Calculated properties

Q: What does DFT-HSE06 give for Pt substituting for Ni (site 1 of 4) in Ti4Ni4Ge3Si5 (Pm) (1 in 8)?
A: The substitution energy is -0.65 eV.

Q: What does DFT-PBEsol give for intermetallic Ti₅Ru₃ (P4/mmm, tetragonal)?
A: The density of states within about 0.2 eV of the Fermi level is 0.700 states/eV per atom, the shear modulus (Hill average) is 97.10 GPa, the Young's modulus (Hill average) is 249.2 GPa, the elastic constant C11 is 376.4 GPa, the elastic constant C12 is 102.0 GPa and the elastic constant C13 is 115.5 GPa.

Q: What does DFT-PBEsol give for a (010)-oriented surface of rubidium indium phosphide (RbInP) (C2/m, monoclinic) (10.4-Å-thick slab)?
A: The ionization energy is 2.80 eV.

Q: What does DFT-PBEsol give for a (001)-oriented surface of intermetallic Cr₂Al₃ (P4₁32, cubic) (12.9-Å-thick slab) (remark: doubtful)?
A: The work function is 4.34 eV.

Task: estimate the r2SCAN+D3(BJ) result for an isolated sheet of As₂SeTe₂.
Answer: electron affinity 4.11 eV

Task: estimate the DFT-HSE06 result for CoIS (C2/m, monoclinic).
Answer: calculated smallest direct gap 1.667 eV

Q: What does PET-MAD-S 1.6 (machine-learned potential) give for Pb5CdS6 (P-3m1)?
A: The energy of formation is -0.71 eV/atom.

Q: What does DFT-HSE06 give for a (100)-oriented surface of calcium palladium aluminum silicide (CaPdAlSi₂) (I-4m2, tetragonal) (6.1-Å-thick slab)?
A: The work function is 4.27 eV.

Q: What does DFT-HSE06 give for intermetallic UOs₂ (P6₃/mmc, hexagonal)?
A: The density of states within about 0.4 eV of the Fermi level is 1.049 states/eV per atom.

Task: estimate the DFT-HSE06 result for Be₂CdS₄Te₄Zn₅ (Cm, monoclinic).
Answer: energy of formation -0.70 eV/atom

Q: What does DFT-r2SCAN give for a (101)-oriented surface of intermetallic Zr₂Ta₂Rh (I4/mmm, tetragonal) (13.0-Å-thick slab)?
A: The mean distance to the nearest neighbour is 2.722 Å, the distance between the film's outermost nuclei is 12.08 Å and the shortest distance between two atoms is 2.576 Å.

Q: What does DFT-r2SCAN give for Hf3MoRu2 (P4/mmm)?
A: The calculated band gap is 0.00 eV.

Q: What does DFT-PBEsol give for a neutral Pd vacancy in Co4PdNi (P-6m2) (54-atom cell) (remark: doubtful)?
A: The net spin moment of the cell is 68.43 μB.

Task: estimate the DFT-HSE06 result for In substituting for Zn (next to 4 S) in Zn3S2Se (I-4m2) (1 in 15) (remark: doubtful: the moment doesn't fit the electron count, so bands are partly filled on this k-mesh).
Answer: calculated widest gap near the Fermi level 1.984 eV, calculated gap between filled and empty levels 0.000 eV, net spin moment of the cell 0.750 μB and largest spin moment on one atom 0.242 μB

Q: What does DFT-PBEsol give for the Sn_S× defect (next to 1 Cd and 5 Pb) in lead cadmium tin sulfide (Pb₆CdSnS₈) (P2/m, monoclinic) (32-atom supercell, elemental reference states)?
A: The defect formation energy is 2.75 eV.

Q: What does PET-OMat-S (machine-learned potential) give for Zr5TaRu8AlGa (P2/m)?
A: The shear modulus (Hill average) is 87.80 GPa, the Young's modulus (Hill average) is 228.1 GPa, the highest zone-centre vibration of the computed cell is 296.1 cm⁻¹, the energy of mixing from Zr5TaRu8Ga2 and Zr5TaRu8Al2 in the P2/m structure is -0.437 meV/atom, the Poisson's ratio (Hill average) is 0.299 and the longitudinal speed of sound in a polycrystal is 5.595 km/s.